Compound & Functional & Remark & Reaction energy (each species adsorbed separately) [eV] \\
\hline
H transfer from EtCp* to the Ru(101̄1) surface to form cyclo[C(CH₂CH₂)CHCHCHCH]* and H* & rev-vdW-DF2 & not checked against measurements & -0.31 \\
surface reaction MoBr₂* + H* ⟶ MoBr* + HBr* on the Mo(321) slab & r²SCAN+rVV10//rev-vdW-DF2 & this method puts whole depositions too far uphill & 2.64 \\